Simulation summary

rev-vdW-DF2 run on monolayer WSe2 on a polar monolayer of α-In2Se3-type Ga2Se3, 2×2 on √3×√3 cells, rotated by 30°, the polar layer strained to fit, the polar layer's dipole away from WSe2, which lies on its sixfold side (remark: not checked against measurements) finished: interlayer binding energy = 16.69 meV/Å², interlayer spacing between the facing atomic planes = 3.410 Å